{"compound": "WMo3S2Se6", "space_group": "Pm", "system": "Cr substituting for Mo (site 2 of 3), 1 in 6", "method": "r2SCAN+rVV10", "substitution energy [eV]": 1.1}
{"compound": "Ge5Se5SnTe", "space_group": "P3m1", "system": "In_Sn, 1 in 4", "method": "r2SCAN+rVV10+SOC", "remark": "doubtful: it includes the strain energy of another functional's geometry", "substitution energy [eV]": -0.1}
{"compound": "TiNbAl2", "space_group": "P4/mmm", "system": "Ta substituting for Nb, 1 in 8", "method": "r2SCAN+SOC", "substitution energy [eV]": 0.2}
{"compound": "SrSc2O4 (strontium scandate)", "space_group": "Cmcm", "system": "Y_Sr, 1 in 6", "method": "MACE-MPA-0 (machine-learned potential)", "substitution energy [eV]": -1.2}
{"compound": "MoSi2-type PdTi2", "system": "Ge_Ti, 1 in 18", "method": "DFT-PBEsol", "substitution energy [eV]": -0.5}
{"compound": "L12 Fe3Pt", "space_group": "Pm-3m", "system": "Sn_Fe, 1 in 24", "method": "DFT-PBEsol", "substitution energy [eV]": -0.3}
{"compound": "NbO (niobium monoxide)", "space_group": "Pm-3m", "system": "Ba_Nb, 1 in 12", "method": "GAM", "remark": "doubtful: it includes the strain energy of another functional's geometry", "substitution energy [eV]": 3.4}
{"compound": "Hf2Nb2S5Te3", "space_group": "Pm", "system": "Bi_Te (site 3 of 3), 1 in 6", "method": "r2SCAN+D3(BJ)", "substitution energy [eV]": 1.4}
{"compound": "B4Ti3", "space_group": "C2/m", "system": "In_Ti (7-fold site), 1 in 15", "method": "DFT-HSE06", "substitution energy [eV]": 4.0}
{"compound": "C15 Co2Ti", "system": "Ca_Ti, 1 in 8", "method": "DFT-r2SCAN", "substitution energy [eV]": 2.1}
{"compound": "BaMg2AuAg", "space_group": "I4mm", "system": "Y substituting for Ba, 1 in 5", "method": "DFT-HSE06", "substitution energy [eV]": 0.2}
{"compound": "HfSe3TeTi", "space_group": "P2_1/m", "system": "Sb_Ti, 1 in 4", "method": "HSE06+D3(BJ)", "remark": "doubtful: it includes the strain energy of another functional's geometry", "substitution energy [eV]": 3.1}